Within TASK, In-on-Hf substitutional defect near the amorphous HfO<sub>2</sub>/amorphous InGa<sub>3</sub>Zn<sub>2</sub>O<sub>8</sub> heterointerface (z = 1.8 Å into a-HfO<sub>2</sub> (z = 0 at interface 1), bonding neighbors: 6 O) (remark: one site in one model; a metastable level in HSE06; involves a charge at which the stack's own anions bond to each other; the same calculation in HSE06 missed its lab check) is found to have a (+1/0) charge transition level above the a-InGa<sub>3</sub>Zn<sub>2</sub>O<sub>8</sub> VBM of 1.16 eV. Within r²SCAN, V_O near the a-Al<sub>2</sub>O<sub>3</sub>/a-InGa<sub>3</sub>Zn<sub>2</sub>O<sub>8</sub> interface (at a depth of 0.7 Å in amorphous Al<sub>2</sub>O<sub>3</sub> from interface 1) (remark: one site in one model; one charge is only metastable; the same calculation in HSE06 missed its lab check) is found to have a (+1/0) charge transition level above the a-InGa<sub>3</sub>Zn<sub>2</sub>O<sub>8</sub> VBM of 2.44 eV.